Computed values

| Compound | Space group | Theory | Result |
|---|---|---|---|
| Mn$_{7}$B$_{3}$ | P6$_{3}$mc | r2SCAN | field gradient Vzz (B) -0.65 ×10²¹ V/m²; field gradient's asymmetry (B) 0.00; quadrupole coupling size (B) 0.639 MHz; highest NQR line (B) 0.320 MHz |
| GaNi$_{2}$Sc$_{4}$Ge$_{4}$ | C2/m | r2SCAN | electrons per atom (filled shells, Sc 3d) 1.9; band centre from the Fermi level (filled shells, Sc 3d) -2.11 eV; electrons per atom (filled shells, Ni 3d) 8.9; band centre from the Fermi level (filled shells, Ni 3d) -2.11 eV; electrons per atom (filled shells, Ga 4s) 1.1; band centre from the Fermi level (filled shells, Ga 4s) -6.76 eV |
| Al$_{4}$CeC$_{4}$ | I4/m | r2SCAN | mean Bader charge (Ce) 1.85 e; mean Bader charge (Al) 2.37 e; mean Bader charge (C) -2.83 e |
| LaMg11Rh | C2/m | r2SCAN | interband ε2 (0.5 eV) 116; interband ε2 (0.75 eV) 63; interband ε2 (1 eV) 41; interband ε2 (1.25 eV) 31; interband ε2 (1.5 eV) 27; interband ε2 (2 eV) 17 |